Simulation summary

a-In-Ga-O (cation ratio In:Ga = 1:5), Ga atom (bonded to 5 O; 2.63 Å from the defect) at an O vacancy holding one H (charge -1; as H on metal; the missing O was bonded to 1 In and 2 Ga; nearest metals Ga at 1.6 Å, In at 1.7 Å, Ga at 2.2 Å, Ga at 3.3 Å and In at 3.4 Å) by LAK on r2SCAN geometries (remark: such values missed their lab check; a learned potential made the glass; metals trap two of the electrons, and in HSE06 such forms are almost never as stable as charge +1; includes a lasting rearrangement of the glass) => ⁷¹Ga C_Q 15.8 MHz
a-Ga-Zn-O (cation ratio Ga:Zn = 5:1), Ga atom (neighbours O at 1.80, 1.81, 1.84 and 1.89 Å; nearest metal Ga at 3.13 Å; 2.36 Å from the defect) at interstitial H (charge +1; as a hydroxyl; nearest metals Ga at 2.4 Å, Zn at 2.5 Å, Zn at 2.5 Å, Ga at 2.6 Å and Ga at 2.8 Å) by LAK on r2SCAN geometries (remark: such values missed their lab check; a learned potential made the glass) => ⁷¹Ga C_Q 17.3 MHz, EFG tensor asymmetry 0.46
amorphous Ga-Zn oxide (Ga:Zn = 2:1), Ga atom (with a share of the trapped electrons; neighbours O at 1.85, 1.90 and 1.94 Å; H at 1.94 Å; nearest metal Ga at 2.45 Å; 1.68 Å from the defect) at an O vacancy holding one H (charge -1; as H on metal; the missing O was bonded to 3 Ga; nearest metals Ga at 1.7 Å, Ga at 1.8 Å, Ga at 2.2 Å, Zn at 2.9 Å and Ga at 3.1 Å) by LAK on r2SCAN geometries (remark: such values missed their lab check; a learned potential made the glass; metals trap two of the electrons) => ⁷¹Ga C_Q -24.5 MHz, EFG tensor asymmetry 0.44
amorphous Ga-Zn oxide (Ga:Zn = 1:2), Ga atom (bonded to 4 O; 2.67 Å from the defect) at interstitial H (charge -1; as a hydroxyl; nearest metals Zn at 2.2 Å, Zn at 2.4 Å, Zn at 2.5 Å, Zn at 2.6 Å and Zn at 2.7 Å) by LAK on r2SCAN geometries (remark: such values missed their lab check; a learned potential made the glass; metals trap two of the electrons, and in HSE06 such forms are almost never as stable as charge +1; includes a lasting rearrangement of the glass) => ⁷¹Ga C_Q 16.2 MHz
a-Ga₂O₃, Ga atom (with a share of the trapped electrons; neighbours O at 1.90, 1.93 and 1.97 Å; nearest metal Ga at 2.50 Å; 1.87 Å from the defect) at an O vacancy holding one H (charge -1; as H on metal; the missing O was bonded to 3 Ga; nearest metals Ga at 1.7 Å, Ga at 1.9 Å, Ga at 2.1 Å, Ga at 3.1 Å and Ga at 3.3 Å) by LAK on r2SCAN geometries (remark: such values missed their lab check; a learned potential made the glass; metals trap two of the electrons; includes a lasting rearrangement of the glass) => ⁷¹Ga C_Q -28.2 MHz, EFG tensor asymmetry 0.43
amorphous In-Ga oxide (In:Ga = 1:2), Ga atom (bonded to 5 O; 3.11 Å from the defect) at interstitial H (charge -1; as H on metal; nearest metals Ga at 1.5 Å, Ga at 1.9 Å, Ga at 2.8 Å, In at 3.0 Å and Ga at 3.1 Å) by LAK on r2SCAN geometries (remark: such values missed their lab check; a learned potential made the glass; usually not the lowest form at this charge) => ⁷¹Ga C_Q -18.5 MHz
amorphous In-Ga-Zn-O (In:Ga:Zn = 1:4:1), Ga atom (bonded to 4 O; 3.31 Å from the defect) at an O vacancy (charge +2; the missing O was bonded to 3 Ga; nearest metals Ga at 1.6 Å, Ga at 2.3 Å, Ga at 3.0 Å, Ga at 3.2 Å and Ga at 3.3 Å) by HSE06 on r2SCAN geometries (remark: such values missed their lab check; a learned potential made the glass; includes a lasting rearrangement of the glass) => ⁷¹Ga C_Q 24.8 MHz
a-Ga-Zn-O (cation ratio Ga:Zn = 1:1), Ga atom (bonded to 4 O; 2.81 Å from the defect) at interstitial H (charge -1; as a hydroxyl; nearest metals Zn at 2.4 Å, Zn at 2.5 Å, Ga at 2.6 Å, Ga at 2.8 Å and Zn at 3.0 Å) by HSE06 on r2SCAN geometries (remark: such values missed their lab check; a learned potential made the glass; metals trap two of the electrons; includes a lasting rearrangement of the glass) => ⁷¹Ga C_Q 6.6 MHz